First-principles data

According to HSE06+D3(BJ)//r2SCAN+rVV10, a single Ge adatom on bare Ge(100), with buckled dimers (p(2×2)) (remark: not checked against measurements) has an adatom binding energy relative to the free atom (negative = bound) of -3.379 eV.